Computed values

As measured, Ta2O5 (phase not stated) has a band gap of 4.2 eV (300 K). Calculations on orthorhombic tantala (Ta2O5) in Cmcm, no. 63 with DFT-HSE06 yield a theoretical largest E_g near the Fermi energy of 4.670 eV and a theoretical energy gap between occupied and unoccupied states of 4.670 eV.